{"formula": "CuMnCrO4", "sg": "Imma", "xc": "r2SCAN+U", "largest atomic magnetic moment [μ_B]": 3.17, "μ0M [T]": 0.97, "absolute DOS spin polarization at EF [%]": 100, "magnetic energy difference ΔE = E_other − EFM (lowest-energy other order) [meV per magnetic atom]": 25.8}
{"formula": "Nd4PbTe3", "sg": "No. 139", "xc": "r2SCAN+rVV10", "K0 [GPa]": 61}
{"formula": "RuGa8Ag7Te4S12", "sg": "No. 1", "xc": "r2SCAN meta-GGA", "cell volume per atom [Å³ per atom]": 23.3}
{"formula": "Sn3Al2Ga8Mg3P16", "sg": "No. 31", "xc": "the study of doping limits (r2SCAN, against HSE06's band edges)", "n-type doping limit below the conduction band minimum [eV]": 0.71, "p-type doping limit above the VBM [eV]": 0.79, "doping limit (lesser of n-type and p-type) [eV]": 0.71}
{"formula": "Sn3Al2Ir3Ru3Ta5Li2(001)", "sg": "No. 5", "xc": "r2SCAN meta-GGA", "WF [eV]": 4.26}
{"formula": "Ti3Co4Cu", "sg": "R-3m", "xc": "r2SCAN meta-GGA", "cell volume per atom [Å³ per atom]": 12.5}
{"formula": "BiGaZr3N2", "sg": "No. 11", "xc": "r2SCAN meta-GGA", "modulus of rigidity [GPa]": 66, "Young modulus [GPa]": 169}
{"formula": "NbScC2", "sg": "No. 166", "xc": "r2SCAN+rVV10", "K0 [GPa]": 238}
{"formula": "BaMnF4 (barium manganese fluoride)", "sg": "No. 36", "xc": "r2SCAN+U", "ΔEf [eV/atom]": -3.58}
{"formula": "P15S2", "sg": "Pc", "xc": "HSE06 hybrid DFT", "theoretical band-gap energy [eV]": 1.10}
{"formula": "Tl4Hf5O12", "sg": "P-3", "xc": "r2SCAN+rVV10", "net magnetic moment μ [μB/atom]": 0.00}
{"formula": "CaTa2O6", "sg": "P42/mnm", "xc": "r2SCAN meta-GGA", "theoretical band-gap energy [eV]": 3.14, "measured": "CaTa2O6 (phase not stated): band gap = 4.0 eV"}
{"formula": "Al5Mg2LiTe10", "sg": "No. 82", "xc": "HSE06 hybrid DFT", "theoretical band-gap energy [eV]": 2.81}
{"formula": "KH2S3", "sg": "No. 1", "xc": "r2SCAN+rVV10", "K0 [GPa]": 9}
{"formula": "Ta5N6", "sg": "No. 193", "xc": "r2SCAN meta-GGA", "remark": "−1.90 eV on another face", "r²SCAN adsorption energy of N [eV]": -1.37}
{"formula": "Cd3K2Te4", "sg": "No. 62", "xc": "r2SCAN+rVV10", "cell volume per atom [Å³ per atom]": 34.6}